Computed values

When the H interstitial near the SiO$_{2}$/Si(001) interface (model 3) (1.3 Å deep in the amorphous SiO$_{2}$ measured from interface #1, number of Si bonds 1 for charge +1 e and 1 for charge -1 e) is calculated with HISS (remark: one site in one model; shallow levels aren't counted), the thermodynamically stable charge state across the entire band gap of Si is 1 e.